Relaxed structures from a DFT study of the reaction AsH2C(CH3)3(g) + Cl* → AsHC(CH3)3* + HCl(g) (exchange with a surface group; the molecule's H atom bonds to the surface group's Cl atom, and the rest of the molecule stays on the surface) at a surface In atom on otherwise clean InAs(110)

They can include metastable forms and reference structures, such as a clean host or a free molecule. Learned potentials proposed many of the starting structures, and made any amorphous part.

A slab (As30ClH13In30), relaxed in r2SCAN+rVV10 with the first 24 atoms held:
74
Lattice="12.9031 0 0 0 12.1652 0 0 0 30" pbc="T T F"
H 0 1.01 6
H 4.301 1.01 6
H 8.602 1.01 6
H 0 7.093 6
H 4.301 7.093 6
H 8.602 7.093 6
H 2.151 3.679 6.18
H 6.452 3.679 6.18
H 10.753 3.679 6.18
H 2.151 9.761 6.18
H 6.452 9.761 6.18
H 10.753 9.761 6.18
In 0 0 7.429
In 4.301 0 7.429
In 8.602 0 7.429
As 2.151 4.562 7.429
As 6.452 4.562 7.429
As 10.753 4.562 7.429
In 0 6.083 7.429
In 4.301 6.083 7.429
In 8.602 6.083 7.429
As 2.151 10.645 7.429
As 6.452 10.645 7.429
As 10.753 10.645 7.429
In 2.154 2.941 9.52
In 10.758 2.947 9.535
In 6.446 2.951 9.537
In 2.162 9.038 9.543
In 6.445 9.033 9.537
In 10.745 9.033 9.536
As 0.003 1.419 9.612
As 4.302 1.417 9.615
As 8.601 1.438 9.596
As 0.003 7.522 9.598
As 4.302 7.504 9.61
As 8.597 7.507 9.608
As 2.155 4.45 11.685
As 6.453 4.43 11.725
As 10.751 4.435 11.724
In 4.317 5.97 11.734
In 8.599 5.97 11.726
In 12.896 5.969 11.697
As 2.155 10.502 11.75
As 6.467 10.521 11.722
As 10.739 10.526 11.716
In 0.002 12.035 11.722
In 4.307 12.039 11.733
In 8.601 12.075 11.712
In 2.166 2.886 13.818
As 12.896 7.561 13.815
As 4.327 1.408 13.893
As 12.888 1.426 13.868
As 8.577 1.456 13.856
In 10.737 2.957 13.944
As 4.321 7.485 13.865
As 8.591 7.504 13.881
In 10.722 9.065 13.943
In 6.431 3.017 13.982
In 2.198 9.037 13.995
In 6.436 9.054 13.95
In 12.704 5.648 15.531
In 8.589 11.636 15.538
In 8.579 5.539 15.596
In 0.011 11.604 15.555
In 4.308 11.583 15.595
As 2.195 4.606 15.84
In 4.568 5.948 15.982
As 6.48 4.208 16.33
As 10.722 4.219 16.305
As 2.143 10.318 16.315
As 6.474 10.313 16.288
As 10.741 10.349 16.262
H 2.025 3.655 17.002
Cl 4.284 7.386 17.867

A slab (As31C4ClH24In30), relaxed in r2SCAN+rVV10 with the first 24 atoms held:
90
Lattice="12.9031 0 0 0 12.1652 0 0 0 30" pbc="T T F"
H 0 1.01 6
H 4.301 1.01 6
H 8.602 1.01 6
H 0 7.093 6
H 4.301 7.093 6
H 8.602 7.093 6
H 2.151 3.679 6.18
H 6.452 3.679 6.18
H 10.753 3.679 6.18
H 2.151 9.761 6.18
H 6.452 9.761 6.18
H 10.753 9.761 6.18
In 0 0 7.429
In 4.301 0 7.429
In 8.602 0 7.429
As 2.151 4.562 7.429
As 6.452 4.562 7.429
As 10.753 4.562 7.429
In 0 6.083 7.429
In 4.301 6.083 7.429
In 8.602 6.083 7.429
As 2.151 10.645 7.429
As 6.452 10.645 7.429
As 10.753 10.645 7.429
In 2.151 2.941 9.518
In 10.756 2.95 9.538
In 6.445 2.951 9.538
In 2.159 9.035 9.542
In 6.452 9.029 9.532
In 10.741 9.031 9.533
As 0.001 1.419 9.611
As 4.3 1.418 9.612
As 8.601 1.436 9.598
As 0 7.52 9.599
As 4.303 7.505 9.612
As 8.599 7.501 9.609
As 6.451 4.431 11.727
As 10.75 4.439 11.727
As 2.155 4.457 11.679
In 4.32 5.975 11.739
In 8.596 5.969 11.733
In 12.894 5.971 11.703
As 6.462 10.515 11.72
As 10.737 10.521 11.719
In 4.304 12.032 11.723
In 12.902 12.033 11.721
In 8.598 12.068 11.712
As 2.151 10.496 11.752
As 8.577 1.462 13.846
In 2.167 2.884 13.801
As 12.889 7.557 13.831
As 4.334 1.414 13.871
As 12.879 1.439 13.854
As 4.325 7.475 13.89
As 8.589 7.473 13.882
In 6.454 9.035 13.939
In 10.702 9.048 13.939
In 6.439 3.03 13.99
In 10.726 2.98 13.956
In 2.199 9.024 13.996
In 12.687 5.639 15.545
In 0.025 11.619 15.532
In 8.592 11.65 15.528
In 4.294 11.598 15.569
As 2.186 4.602 15.835
In 8.565 5.699 15.829
In 4.569 5.907 15.993
As 10.754 10.369 16.247
As 6.484 4.182 16.33
As 10.706 4.215 16.31
As 2.144 10.324 16.312
As 6.466 10.337 16.263
H 2.033 3.649 16.999
H 8.824 8.839 17.837
Cl 4.315 7.32 17.931
As 8.41 7.404 18.013
H 7.002 7.601 18.507
H 11.162 6.297 18.586
H 11.169 8.013 19.038
H 9.248 4.792 19.254
C 10.878 7.012 19.363
C 9.387 6.926 19.676
C 8.982 5.501 20.041
H 7.909 5.42 20.23
H 11.452 6.769 20.263
H 9.272 8.932 20.513
C 9.002 7.907 20.776
H 9.507 5.199 20.952
H 7.933 7.876 20.991
H 9.539 7.646 21.695

A slab (As31C4ClH24In30), relaxed in r2SCAN+rVV10 with the first 24 atoms held:
90
Lattice="12.9031 0 0 0 12.1652 0 0 0 30" pbc="T T F"
H 0 1.01 6
H 4.301 1.01 6
H 8.602 1.01 6
H 0 7.093 6
H 4.301 7.093 6
H 8.602 7.093 6
H 2.151 3.679 6.18
H 6.452 3.679 6.18
H 10.753 3.679 6.18
H 2.151 9.761 6.18
H 6.452 9.761 6.18
H 10.753 9.761 6.18
In 0 0 7.429
In 4.301 0 7.429
In 8.602 0 7.429
As 2.151 4.562 7.429
As 6.452 4.562 7.429
As 10.753 4.562 7.429
In 0 6.083 7.429
In 4.301 6.083 7.429
In 8.602 6.083 7.429
As 2.151 10.645 7.429
As 6.452 10.645 7.429
As 10.753 10.645 7.429
In 2.156 2.936 9.515
In 6.445 2.947 9.534
In 10.755 2.947 9.535
In 2.159 9.037 9.543
In 6.45 9.032 9.536
In 10.746 9.036 9.536
As 0.001 1.419 9.612
As 4.303 1.414 9.613
As 8.601 1.433 9.601
As 0 7.521 9.598
As 4.303 7.506 9.611
As 8.601 7.507 9.608
As 6.455 4.435 11.722
As 10.751 4.435 11.727
As 2.156 4.453 11.677
In 4.318 5.974 11.736
In 8.601 5.972 11.726
In 12.896 5.968 11.697
As 2.153 10.502 11.749
As 6.466 10.512 11.726
As 10.737 10.525 11.72
In 0 12.036 11.725
In 4.309 12.029 11.726
In 8.595 12.071 11.722
In 2.18 2.885 13.802
As 0.007 7.566 13.811
As 4.328 1.395 13.864
As 12.896 1.426 13.873
As 8.573 1.45 13.868
In 10.74 2.946 13.939
As 4.319 7.484 13.879
As 8.584 7.503 13.879
In 10.727 9.052 13.941
In 6.417 3.004 13.964
In 2.211 9.058 14.005
In 6.428 9.063 13.966
In 12.689 5.654 15.519
In 8.584 11.621 15.548
In 8.582 5.537 15.587
In 0.011 11.599 15.557
As 2.183 4.606 15.835
In 4.312 11.75 15.768
In 4.558 5.945 15.992
As 6.478 4.205 16.315
As 10.721 4.212 16.304
As 2.151 10.334 16.306
As 6.464 10.316 16.283
As 10.745 10.338 16.26
H 2.005 3.658 17
Cl 4.286 7.319 17.939
As 4.57 1.167 18.082
H 4.074 2.583 18.244
H 6.009 1.426 18.439
H 1.983 12.028 18.842
H 4.002 10.478 18.932
C 2.377 0.396 19.71
H 2.012 1.425 19.688
C 3.901 0.335 19.763
H 5.479 10.989 19.76
C 4.389 11.054 19.776
H 1.968 12.081 20.604
H 4.041 10.567 20.692
H 4.127 2.157 20.939
C 4.437 1.11 20.959
H 5.527 1.075 21.007
H 4.048 0.663 21.88

A slab (As31C4ClH24In30), relaxed in r2SCAN+rVV10 with the first 24 atoms held:
90
Lattice="12.9031 0 0 0 12.1652 0 0 0 30" pbc="T T F"
H 0 1.01 6
H 4.301 1.01 6
H 8.602 1.01 6
H 0 7.093 6
H 4.301 7.093 6
H 8.602 7.093 6
H 2.151 3.679 6.18
H 6.452 3.679 6.18
H 10.753 3.679 6.18
H 2.151 9.761 6.18
H 6.452 9.761 6.18
H 10.753 9.761 6.18
In 0 0 7.429
In 4.301 0 7.429
In 8.602 0 7.429
As 2.151 4.562 7.429
As 6.452 4.562 7.429
As 10.753 4.562 7.429
In 0 6.083 7.429
In 4.301 6.083 7.429
In 8.602 6.083 7.429
As 2.151 10.645 7.429
As 6.452 10.645 7.429
As 10.753 10.645 7.429
In 2.157 2.933 9.51
In 6.442 2.948 9.534
In 10.757 2.945 9.534
In 2.161 9.04 9.547
In 6.448 9.032 9.534
In 10.744 9.034 9.534
As 0.002 1.417 9.613
As 4.302 1.409 9.619
As 8.599 1.436 9.599
As 0.001 7.523 9.595
As 4.302 7.504 9.613
As 8.599 7.506 9.608
As 6.454 4.433 11.724
As 10.755 4.431 11.727
As 2.157 4.451 11.668
In 4.317 5.973 11.74
In 8.603 5.966 11.724
In 12.898 5.967 11.691
As 6.462 10.517 11.72
As 10.732 10.529 11.713
In -0.001 12.032 11.726
In 4.305 12.035 11.745
In 8.593 12.074 11.717
As 2.154 10.501 11.757
In 2.17 2.884 13.791
As 0.002 7.582 13.792
As 4.324 1.397 13.895
As 8.573 1.446 13.868
As 12.893 1.418 13.875
In 10.739 2.943 13.94
As 4.318 7.484 13.884
As 8.588 7.498 13.873
In 6.434 9.054 13.946
In 10.722 9.061 13.934
In 6.419 3.001 13.966
In 2.212 9.062 14.021
In 12.663 5.674 15.494
In 8.594 11.615 15.544
In 8.571 5.534 15.585
In 0.023 11.595 15.566
As 2.155 4.63 15.792
In 4.325 11.726 15.775
In 4.55 5.932 15.99
As 6.474 4.196 16.318
As 10.717 4.218 16.3
As 2.158 10.331 16.33
As 6.483 10.292 16.268
As 10.753 10.334 16.259
H 1.943 3.69 16.954
Cl 4.255 7.238 17.977
H 1.913 1.789 18.198
H 3.832 3.562 18.208
As 4.702 0.718 18.331
H 6.097 1.195 18.648
H 4.766 11.616 19.147
C 2.153 1.562 19.24
C 3.966 3.315 19.262
H 1.905 0.513 19.425
H 4.999 3.546 19.527
C 3.615 1.862 19.558
H 3.314 3.978 19.839
H 1.507 2.177 19.874
C 3.942 1.509 21.004
H 3.685 0.475 21.237
H 4.999 1.663 21.228
H 3.363 2.159 21.669

A slab (As31C4H23In30), relaxed in r2SCAN+rVV10 with the first 24 atoms held:
88
Lattice="12.9031 0 0 0 12.1652 0 0 0 30" pbc="T T F"
H 0 1.01 6
H 4.301 1.01 6
H 8.602 1.01 6
H 0 7.093 6
H 4.301 7.093 6
H 8.602 7.093 6
H 2.151 3.679 6.18
H 6.452 3.679 6.18
H 10.753 3.679 6.18
H 2.151 9.761 6.18
H 6.452 9.761 6.18
H 10.753 9.761 6.18
In 0 0 7.429
In 4.301 0 7.429
In 8.602 0 7.429
As 2.151 4.562 7.429
As 6.452 4.562 7.429
As 10.753 4.562 7.429
In 0 6.083 7.429
In 4.301 6.083 7.429
In 8.602 6.083 7.429
As 2.151 10.645 7.429
As 6.452 10.645 7.429
As 10.753 10.645 7.429
In 2.158 2.931 9.511
In 6.442 2.944 9.532
In 10.753 2.944 9.534
In 2.149 9.039 9.542
In 6.461 9.039 9.541
In 10.746 9.041 9.541
As 0.001 1.419 9.616
As 4.303 1.411 9.615
As 8.599 1.431 9.607
As 4.304 7.519 9.6
As 8.604 7.503 9.608
As 12.899 7.516 9.598
As 2.15 4.441 11.681
As 6.455 4.417 11.736
As 10.743 4.419 11.736
In 4.316 5.956 11.692
In 8.597 5.966 11.725
In 12.888 5.954 11.691
As 2.156 10.517 11.732
As 6.464 10.526 11.722
As 10.739 10.54 11.718
In 0.002 12.049 11.743
In 4.311 12.049 11.75
In 8.595 12.08 11.739
In 2.211 2.838 13.788
As 8.574 7.536 13.849
As 0.01 7.586 13.777
As 4.322 7.552 13.809
As 4.317 1.31 13.936
As 0.002 1.404 13.919
As 8.585 1.416 13.922
In 6.398 2.913 13.945
In 10.725 9.069 13.936
In 10.748 2.928 13.952
In 2.193 9.119 14.005
In 6.437 9.136 13.994
In 8.59 5.563 15.53
In 4.558 5.669 15.549
In 12.634 5.705 15.494
In 0.017 11.562 15.616
In 8.55 11.582 15.629
As 2.135 4.623 15.809
In 4.278 11.944 16.157
As 6.505 4.199 16.316
As 10.709 4.231 16.304
As 2.166 10.304 16.317
As 6.402 10.322 16.322
As 10.735 10.307 16.278
H 2.151 3.688 16.994
As 4.245 1.724 17.956
H 1.559 0.292 18.377
H 5.65 1.405 18.447
H 1.46 1.948 19.008
H 3.499 10.958 19.009
C 1.802 0.934 19.229
C 3.295 0.897 19.539
C 3.748 11.637 19.828
H 4.824 11.585 19.999
H 1.23 0.569 20.089
H 3.3 2.829 20.55
C 3.602 1.796 20.734
H 3.245 11.263 20.729
H 4.668 1.794 20.973
H 3.06 1.438 21.617
